Computed values

| Crystal | Space group | Case | Functional | Remark | Result |
|---|---|---|---|---|---|
| SnReS$_{4}$ | P-6m2, #187 | point defect $\mathrm{Sb_{S}}$ (next to 3 Re), sublattice concentration 1/16 | optB88-vdW | - | DOS near E$_{F}$ (about ±0.4 eV) 0.362 states/eV per atom |
| WNi | P4/mmm | - | LDA (VWN) | - | DOS near E$_{F}$ (about ±0.2 eV) 0.909 states/eV per atom |
| Si3C | P-1 | - | optB88-vdW | - | DOS near E$_{F}$ (about ±0.4 eV) 0.111 states/eV per atom |
| MnCo$_{2}$Ni(110) slab | Pmm2, #25 | d$_{slab}$ = 6.1 Å | r²SCAN+rVV10 | - | DOS near E$_{F}$ (about ±0.2 eV) 0.816 states/eV per atom; near-E$_{F}$ spin polarization -66.74 %; maximum site-projected spin moment 3.790 μ_B |
| Zr2Ti3N5 | C2/m | (001) surface, 14.6 Å film | GGA-PBEsol | - | γ$_{surf}$ 2.2 J/m2 |
| hexagonal WC | - | - | GGA-PBE | - | DOS near E$_{F}$ (about ±0.4 eV) 0.154 states/eV per atom; free-carrier plasma energy averaged over all directions 3.148 eV; intraband plasma energy for polarisation parallel to the basal plane 3.172 eV; intraband plasma frequency ω$_{p}$ (E ∥ c) 3.099 eV; bulk resistivity × MFP, directional mean 26.49 10⁻¹⁶ Ω m²; basal-plane ρλ 25.17 10⁻¹⁶ Ω m² |
| WGeSi(110) slab | I4mm, #107 | d$_{slab}$ = 11.6 Å | PET-MAD-S 1.6 (machine-learned potential) | - | γ$_{surf}$ 1.7 J/m2 |
| Ge$_{7}$Si$_{3}$ | Cm, #8 | neutral point defect $\mathrm{V_{Ge}}$ (site 1 of 4), 30-atom cell, Ge-rich growth conditions | GGA-PBE | doubtful: it includes the strain energy of another functional's geometry | energy of formation 2.0 eV |